Computed values

1. H-terminated Si(100)-(2×1) (one H per dimer atom) vs. a-SiO2 (4.1 OH/nm²), initial uptake of bis(cyclopentadienyl)ruthenium with no inhibitor, under 10 Pa of precursor: transition-state theory on optB88-vdW//r2SCAN+rVV10 (no better than guessing on published processes) (remark: r2SCAN+rVV10 missed its lab check on sticking probabilities; first steps on ideal surfaces, not a film's selectivity; one patch of a glass that a learned potential made; the slab has a lower form; this approach missed its lab check on selectivity) log10 of the uptake rate on H-terminated Si over that on SiO2 (150 °C) -4.2, log10 of the uptake rate on H-terminated Si over that on SiO2 (250 °C) -3.4, log10 of the uptake rate on H-terminated Si over that on SiO2 (350 °C) -3.1